The reaction RuCpEt(CO)2 → Ru(C5H5)Et(CO)* + CO (RuCpEt(CO)2 = dicarbonyl(cyclopentadienyl)(ethyl)ruthenium) on amorphous Si<sub>3</sub>N<sub>4</sub> with 4.3 NH<sub>2</sub> and 4.3 NH per 100 Å² of surface (at a gas pressure of 10 Pa, in a 1.16 nm² simulation cell) was studied in transition-state theory on ωB97M-V//r2SCAN+rVV10 (remark: r2SCAN+rVV10 missed its lab check on sticking probabilities; an approximate top, which may be no true saddle; its edge-sharing tetrahedra may be unusually reactive; one patch of a glass that a learned potential made; the slab has a lower form; with estimated vibrations), where its log10 of the net rate per site in s⁻¹, ignoring competing reactions (150 °C) equals -14.9, its log10 of the net rate per site in s⁻¹, ignoring competing reactions (250 °C) equals -12.2, its log10 of the net rate per site in s⁻¹, ignoring competing reactions (350 °C) equals -10.3 and its log10 of the net rate per site in s⁻¹, ignoring competing reactions (450 °C) equals -8.9.
The reaction [C2H2N3]* + MoO2Cl2 → Cl* + [C2H2N3]MoO2Cl at a full inhibitor layer of 1,2,4-triazole (bound by triazole + OH* → C2H2N3* + H2O; 3.4 per nm²), less one molecule per cell, on a-SiO<sub>2</sub> slab with 4.1 surface OH per nm² (at a gas pressure of 10 Pa, in a 1.45 nm² simulation cell) was studied in transition-state theory on ωB97M-V//r2SCAN+rVV10 (remark: not checked against measurements; one patch of a glass that a learned potential made; the slab has a lower form; with estimated vibrations), where its log10 of the net rate per site in s⁻¹, ignoring competing reactions (250 °C) equals -1.4, its log10 of the net rate per site in s⁻¹, ignoring competing reactions (400 °C) equals -1.3 and its log10 of the net rate per site in s⁻¹, ignoring competing reactions (550 °C) equals -1.1.
The reaction HfCp(NMe2)3 → C11H22HfN3* + H* (by C-H scission; HfCp(NMe2)3 = (cyclopentadienyl)tris(dimethylamido)hafnium) at a full inhibitor layer of pivalic acid (bound by tBuCOOH → C5H9O2* + ½ H2; 3.8 per nm²), less one molecule per cell, on clean Ru(0001) (at a gas pressure of 10 Pa, in a 1.57 nm² simulation cell) was studied in transition-state theory on r2SCAN+rVV10 (remark: not checked against measurements; an unconfirmed saddle; assumes that the H is carried off; the inhibitors move aside, over an unknown barrier; with estimated vibrations), where its log10 of the net rate per site in s⁻¹, ignoring competing reactions (150 °C) equals -6.1, its log10 of the net rate per site in s⁻¹, ignoring competing reactions (250 °C) equals -6.3 and its log10 of the net rate per site in s⁻¹, ignoring competing reactions (350 °C) equals -6.4.
The reaction O-H* + Hf(NMe2)4 → O-Hf(NMe2)3* + HNMe2 (Hf(NMe2)4 = tetrakis(dimethylamido)hafnium) at a full inhibitor layer of aniline (bound by aniline + OH* → C6H6N* + H2O; 4.5 per nm²) on amorphous Al2O3 with 7.2 OH per nm² (1.11 nm² cell, gas at 10 Pa) was studied in transition-state theory on optB88-vdW//r2SCAN+rVV10 (remark: not checked against measurements; from a constrained structure, not a true saddle; one patch of a glass that a learned potential made; the final products' energy is unknown; the slab has a lower form; with estimated vibrations), where its log10 of the net rate per site in s⁻¹, ignoring competing reactions (150 °C) equals -119.1, its log10 of the net rate per site in s⁻¹, ignoring competing reactions (250 °C) equals -97.4 and its log10 of the net rate per site in s⁻¹, ignoring competing reactions (350 °C) equals -82.6.
Within transition-state theory on HSE06-D3(BJ)//r2SCAN+rVV10, the reaction O-H* + Hf(NMe2)4 → O-Hf(NMe2)3* + HNMe2 (Hf(NMe2)4 = tetrakis(dimethylamido)hafnium) at a full inhibitor layer of iodoethane (bound by EtI → C2H5* + I*; 1.7 per nm²) on a-HfO<sub>2</sub> slab with 6.7 surface OH per nm² (at a gas pressure of 10 Pa, in a 1.19 nm² simulation cell) (remark: not checked against measurements; crowded by its periodic images; one patch of a glass that a learned potential made; other bonds change too; with estimated vibrations) is found to have a log10 of the net rate per site in s⁻¹, ignoring competing reactions (150 °C) of 4.1, a log10 of the net rate per site in s⁻¹, ignoring competing reactions (250 °C) of 4.1 and a log10 of the net rate per site in s⁻¹, ignoring competing reactions (350 °C) of 4.0.
The reaction HfCpCl3 → Hf(C5H5)Cl2* + Cl* (HfCpCl3 = trichloro(cyclopentadienyl)hafnium) at a full inhibitor layer of butanethiol (bound by BuSH → C4H9S* + ½ H2; 6.1 per nm²) on clean Cu(111) (at a gas pressure of 10 Pa, in a 1.48 nm² simulation cell) was studied in transition-state theory on rev-vdW-DF2//r2SCAN+rVV10 (remark: not checked against measurements; a surface atom is drawn up, over an unknown barrier; from a constrained structure, not a true saddle; its electronic state is in doubt; the final products' energy is unknown; with estimated vibrations), where its log10 of the net rate per site in s⁻¹, ignoring competing reactions (150 °C) equals -42.1, its log10 of the net rate per site in s⁻¹, ignoring competing reactions (250 °C) equals -34.3 and its log10 of the net rate per site in s⁻¹, ignoring competing reactions (350 °C) equals -29.0.
Within transition-state theory on rev-vdW-DF2//r2SCAN+rVV10, the reaction HfCp(NMe2)3 → C11H22HfN3* + H* (by C-H scission; HfCp(NMe2)3 = (cyclopentadienyl)tris(dimethylamido)hafnium) at a full inhibitor layer of trimethylamine (bound by NMe3 → C3H8N* + ½ H2; 3.4 per nm²), less one molecule per cell, on clean W(110) (at a gas pressure of 10 Pa, in a 1.48 nm² simulation cell) (remark: not checked against measurements; assumes that the H is carried off; with estimated vibrations) is found to have a log10 of the net rate per site in s⁻¹, ignoring competing reactions (150 °C) of -6.4, a log10 of the net rate per site in s⁻¹, ignoring competing reactions (250 °C) of -6.5 and a log10 of the net rate per site in s⁻¹, ignoring competing reactions (350 °C) of -6.6.